Simulation summary

Pt<sub>6</sub>ReCr [P4/mmm] was studied in PET-OMat-S (machine-learned potential), where its enthalpy of formation equals -0.10 eV per atom.
AgSbO [Pnma] was studied in r²SCAN, where its compression modulus equals 51 GPa.
Within r²SCAN, V<sub>4</sub>N [Pm-3m] is found to have a lowest optical-branch frequency at the BZ center (negative for an imaginary mode) of 191.2 cm^-1.
Within DD-r2SCANH, carbon diselenide [Cmce] is found to have a calculated E<sub>gap</sub> of 4.28 eV.
Within MACE-MPA-0+D3(BJ) (machine-learned potential), AlWO<sub>4</sub> [C2/m] ((001) biaxial strain, ε = +2.4%) (remark: doubtful) is found to have a strain energy per atom of 9.411 meV atom⁻¹ and an average of the two in-plane principal stresses (tension taken as positive) of 6.102 GPa.
CB<sub>4</sub>Cl<sub>6</sub>O [R3m] (pressure: 0.5 GPa) was studied in rVV10 (remark: doubtful), where its directionally averaged hole effective mass (harmonic mean) equals 5.407 m_e.
Within SevenNet-0 (machine-learned potential), Al<sub>2</sub>FeCr<sub>4</sub>O [P-3m1] (remark: doubtful: it relaxed to a cell whose proportions differ from the given one's by over 8%; without LO-TO splitting) is found to have a highest phonon wavenumber at q = 0 (without LO–TO splitting) of 946 cm^-1.
Within PBEsol, Ag2Zn3Al3 [R32] is found to have a compression modulus of 97 GPa.
C<sub>4</sub>F<sub>6</sub> [R-3m] was studied in OFR2 (remark: doubtful), where its electron effective mass equals 4.94 m_e.
Within LDA, CoCaS<sub>2</sub>O<sub>8</sub> [C2/m] (parallel (FM) spin order) is found to have a maximum site-projected spin moment of 2.510 μB.
Hg<sub>7</sub>Se<sub>6</sub>Te [R3m] was studied in Stillinger-Weber (force field) (remark: without LO-TO splitting), where its highest phonon wavenumber at q = 0 (without LO–TO splitting) equals 214 cm^-1.
Within LDA, Ni<sub>3</sub>Fe [I4/mmm] is found to have a magnetic moment per atom of 1.09 μ_B/atom. In the lab, Ni3Fe (Cu3Au type, Pm-3m) shows a saturation moment per atom of 1.2 μB (0 K, ordered state).